Computed values

## amorphous HfO2 surface bearing 6.7 OH groups per nm², reaction O-H* + MoOF4 → O-MoOF3* + HF, lateral cell area 1.19 nm², under 10 Pa of gas
transition-state theory on r²SCAN+rVV10 results
remark: this method missed its lab check on sticking probabilities; includes a rearrangement of the surface; one patch of a glass that a learned potential made; the adsorbed molecule has a nearly broken bond; the products lie above the transition state; the saddle covers only part of the step
activation energy of the reaction from the adsorbed state, from the local Arrhenius slope at 250 °C: 0.77 eV
log₁₀ of the Arrhenius prefactor for the surface reaction starting from the adsorbed state, in s⁻¹, at 250 °C: 12.9
log10 of the rate constant from the adsorbed state in s⁻¹ at 250 °C: 5.4

## the reaction Ru(C2H4)Cp(CO)2* → RuCp(CO)2* + C2H4* on Ru(10-15)
rev-vdW-DF2 results
remark: this method missed its lab check; the saddle is mainly another motion than the bond's breaking
forward activation barrier from the adsorbed reactant: 0.07 eV

## amorphous phase of InGaZnO4 (270 K/ps quench), O atom (bonded to 2 Ga and 1 Zn; 2.70 Å from the defect) at an O vacancy holding one H (charge +1; as H on metal; the missing O was bonded to 1 In, 1 Ga and 2 Zn; nearest metals Ga at 1.9 Å, In at 2.2 Å, Zn at 2.3 Å, Zn at 2.5 Å and Zn at 3.6 Å)
r²SCAN results
remark: not checked against measurements; a learned potential made the glass; includes a lasting rearrangement of the glass; without the cell's charged background, about 0.2 eV higher per unit of positive charge; with the core hole its sign may differ
initial-state O 1s core-level binding energy shift relative to the O average in the defect-free film: -0.48 eV
ΔE_B(O 1s, initial state) with respect to the same site in the defect-free cell: 0.01 eV

## adlayer of CN on the Si termination of Mo5Si3(110), slab cell with a surface area of 1.01 nm²
r²SCAN+rVV10//rev-vdW-DF2 results
remark: not checked against measurements
mean formation energy per adsorbate at 1.0 per nm², referenced to CH4(g), NH3(g) and H2(g): 2.22 eV
mean formation energy per adsorbate at 3.0 per nm², referenced to CH4(g), NH3(g) and H2(g): 2.31 eV
mean formation energy per adsorbate at 5.0 per nm², referenced to CH4(g), NH3(g) and H2(g): 2.66 eV
mean formation energy per adsorbate at 6.0 per nm², referenced to CH4(g), NH3(g) and H2(g): 2.78 eV
mean formation energy per adsorbate at 7.0 per nm², referenced to CH4(g), NH3(g) and H2(g): 2.87 eV

## clean Si(100)-p(2×2) with buckled dimers, Xe atom (no bond to the surface) of reacted XeF2 (split into Xe (with no bond to the surface) and 2 × F (on Si)), θ = 0.85 nm⁻²
r²SCAN ΔSCF on r²SCAN+rVV10 geometries results
remark: not checked against measurements; other products may be lower
Xe 3d5/2 core-level shift with respect to Xe bound to 2 F atoms in gaseous XeF2: -4.25 eV
Xe 3d5/2 CLS in the initial-state approximation, relative to Xe bonded to 2 F in an isolated XeF2 molecule: -2.47 eV
screening term in ΔE_B(Xe 3d5/2) relative to Xe bound to 2 F in XeF2(g): -1.78 eV

## amorphous SiO2 surface bearing 4.1 OH groups per nm², reaction O-[C3H9Si]* + Ru(EtCp)(dmpd) → O-Ru(EtCp)* + [C3H9Si]dmpd (Ru(EtCp)(dmpd) = (2,4-dimethylpentadienyl)(ethylcyclopentadienyl)ruthenium) at a full inhibitor layer of (dimethylamino)trimethylsilane (bound by SiMe3(NMe2) + H* → SiC3H9* + C2H7N; 2.8 per nm²), less one molecule per cell,, in-plane cell area 1.45 nm²
r²SCAN+rVV10 results
remark: not checked against measurements; one patch of a glass that a learned potential made; the separated products may be too high; the slab has a lower form
ΔE, separated reactants → separated products: 2.96 eV

## gas-phase dissociation CF2=C=CF2⁺ → C3F3 + F⁺, parent molecule: tetrafluoroallene
ωB97M-V//ωB97X-D3(BJ) results
remark: not checked against measurements
D(0 K): 12.49 eV

## zircon-type HfO4Si, P_Si–H_i complex, charge 0, Cs symmetry, local vibrational mode: the 4th highest of 6, mostly of atoms other than the defect's H and P, in a phonon gap
r²SCAN results
remark: its lab check passed, but had no case like this
harmonic wavenumber: 855 cm^-1
harmonic frequency ω with an O atom 1.63 Å away from the defect's P labeled as ¹⁸O instead of ¹⁶O: 834 cm^-1